crystal & space group & method & DOS within ~0.2 eV of E_F [states/eV per atom] & spin polarization near the Fermi level [%] & maximum local spin moment [μ_B] \\
\hline
CsMn₂B₂ & I4/mmm & DFT-PBE & 0.376 & -16.33 & 1.920 \\